Simulation summary

BEEF-vdW on rev-vdW-DF2 geometries run on bare Nb(110), ordered monolayer of the carboxylic acid C19H38O2 (R-COOH → RCOO* + ½ H2, R = octadecyl), 3.72 molecules per nm², 2 per cell (remark: not checked against measurements) finished: φ (uncoated substrate) = 4.67 eV
rev-vdW-DF2 run on bare Au(111), ordered monolayer of the thiol C11H22S (R-SH → RS* + ½ H2, R = undec-10-enyl), 5.49 molecules per nm², 2 per cell (remark: not checked against measurements; without the herringbone reconstruction) finished: φ (uncoated substrate) = 5.47 eV
optB88-vdW on rev-vdW-DF2 geometries run on uncoated NiAl(110) substrate, ordered monolayer of the alkyne C10H18 (R-C≡CH → RCC* + ½ H2, R = octyl), 4.33 × 10¹⁴ molecules/cm², 1 per cell (remark: not checked against measurements; noisy by about 0.05 eV) finished: φ (uncoated substrate) = 4.91 eV
r2SCAN+rVV10 on rev-vdW-DF2 geometries run on bare Ta(110), ordered monolayer of the carboxylic acid C7H5F9O2 (R-COOH → RCOO* + ½ H2, R = 1H,1H,2H,2H-perfluorohexyl), 3.26 molecules per nm², 1 per cell (remark: not checked against measurements) finished: φ (uncoated substrate) = 5.00 eV
BEEF-vdW on rev-vdW-DF2 geometries run on clean Cu(110), ordered monolayer of the carboxylic acid C5H10O2 (R-COOH → RCOO* + ½ H2, R = butyl), 3.72 × 10¹⁴ molecules/cm², 1 per cell (remark: not checked against measurements) finished: φ (uncoated substrate) = 4.66 eV
r2SCAN+rVV10 on rev-vdW-DF2 geometries run on clean Ti(0001), ordered monolayer of the phosphonic acid C10H6F17O3P (R-PO(OH)2 → RPO3H* + ½ H2, R = 1H,1H,2H,2H-perfluorodecyl), 2.25 × 10¹⁴ molecules/cm², 1 per cell (remark: not checked against measurements; r2SCAN+rVV10's magnetism here may be an artefact) finished: φ (uncoated substrate) = 4.63 eV
BEEF-vdW on rev-vdW-DF2 geometries run on clean Al(111), ordered monolayer of the alcohol C8H18O (R-OH → RO* + ½ H2, R = octyl), 3.63 × 10¹⁴ molecules/cm², 1 per cell (remark: not checked against measurements) finished: φ (uncoated substrate) = 4.29 eV
optB88-vdW on rev-vdW-DF2 geometries run on clean W(110), ordered monolayer of the carboxylic acid C13H23F3O2 (R-COOH → RCOO* + ½ H2, R = 12,12,12-trifluorododecyl), 4.72 × 10¹⁴ molecules/cm², 1 per cell (remark: not checked against measurements; noisy by about 0.05 eV) finished: φ (uncoated substrate) = 5.07 eV
BEEF-vdW on rev-vdW-DF2 geometries run on bare Ir(111), ordered monolayer of the alkyne C10H18 (R-C≡CH → RCC* + ½ H2, R = octyl), 4.49 molecules per nm², 2 per cell (remark: not checked against measurements) finished: φ (uncoated substrate) = 5.72 eV
optB88-vdW on rev-vdW-DF2 geometries run on bare RuO2(110), ordered monolayer of C6H6O (R-OH → RO* + H*, R = phenyl, H* on a surface anion), 2.55 molecules per nm², 1 per cell (remark: not checked against measurements; r2SCAN+rVV10's magnetism here may be an artefact; noisy by about 0.05 eV) finished: φ (uncoated substrate) = 5.75 eV
optB88-vdW on rev-vdW-DF2 geometries run on uncoated ZrN(100) substrate, ordered monolayer of the carboxylic acid C13H26O2 (R-COOH → RCOO* + ½ H2, R = dodecyl), 3.18 × 10¹⁴ molecules/cm², 1 per cell (remark: not checked against measurements; noisy by about 0.05 eV) finished: φ (uncoated substrate) = 2.70 eV
optB88-vdW on rev-vdW-DF2 geometries run on uncoated RuAl(110) substrate, ordered monolayer of the alkyne C6H10 (R-C≡CH → RCC* + ½ H2, R = butyl), 5.32 × 10¹⁴ molecules/cm², 2 per cell (remark: not checked against measurements; r2SCAN+rVV10's magnetism here may be an artefact; noisy by about 0.05 eV) finished: φ (uncoated substrate) = 4.91 eV
optB88-vdW on rev-vdW-DF2 geometries run on bare TiN(100), ordered monolayer of the thiol C11H22S (R-SH → RS* + ½ H2, R = undec-10-enyl), 3.2 molecules per nm², 2 per cell (remark: not checked against measurements; noisy by about 0.05 eV) finished: φ (uncoated substrate) = 3.19 eV